- hexagonal Hf4SiN3 (space group P6_3/mmc, No. 194), neutral silicon antisite on the nitrogen site (SiN) (site 1 of 2), 64-atom supercell, referenced to the pure elements: HSE06 (remark: doubtful: it includes the strain energy of another functional's geometry) E_f 5.62 eV
- Sn2Ge5Si5 (space group P-4m2), neutral Ge-on-Si antisite (next to 4 Sn), 48-atom cell, from the pure elements: r2SCAN+SOC (remark: doubtful: it includes the strain energy of another functional's geometry) E_f -0.15 eV
- tetragonal V2W (space group I4/mmm, No. 139), neutral vanadium vacancy defect (Va_{V}), V-rich environment, 27 atoms per supercell: GGA-PBEsol E_f 3.40 eV
- monoclinic lead metastannate (space group C2/c, No. 15), neutral oxygen vacancy defect (VO) (site 2 of 3), 40-atom supercell, referenced to the pure elements: r2SCAN+rVV10 E_f 3.94 eV
- tetragonal IrCo3Ag3Cu (space group P-4m2, No. 115), neutral copper antisite on the iridium site (CuIr), 32-atom supercell, referenced to the pure elements: optPBE-vdW (remark: doubtful: it includes the strain energy of another functional's geometry) E_f -0.91 eV
- trigonal InGaP2 (space group P3m1, No. 156), neutral indium vacancy defect (VIn), 36-atom supercell, referenced to the pure elements: r²SCAN (remark: doubtful) E_f 4.17 eV
- monoclinic IrAu2Zn5 (space group C2/m, No. 12), neutral iridium antisite on the zinc site (IrZn) (next to 4 Au, 2 Ir and 6 Zn), 32-atom supercell, referenced to the pure elements: GGA-PBEsol (remark: doubtful) E_f 0.85 eV
- tetragonal La3ScSn12 (space group P4/mmm, No. 123), neutral interstitial carbon (C_{i}), 32-atom supercell, referenced to the pure elements: GGA-PBEsol E_f 2.22 eV
- orthorhombic HfZr3Co4 (space group Pmmm, No. 47), neutral hafnium vacancy defect (VHf), 32-atom supercell, referenced to the pure elements: HSE06 (remark: doubtful: it includes the strain energy of another functional's geometry) E_f 0.03 eV
- tetragonal BaIr2GaSn (space group P4/nmm, No. 129), neutral gallium vacancy defect (VGa), 30-atom supercell, referenced to the pure elements: GGA-PBEsol E_f 2.57 eV
- tetragonal SrAl3Si (space group I4mm, No. 107), neutral strontium vacancy defect (VSr), 45-atom supercell, referenced to the pure elements: LDA (remark: doubtful: it includes the strain energy of another functional's geometry) E_f 2.55 eV
- PbGe4O9 (space group C2), neutral Pb-on-Ge antisite (site 2 of 3), 28-atom cell, from the pure elements: r2SCAN+rVV10 E_f 3.44 eV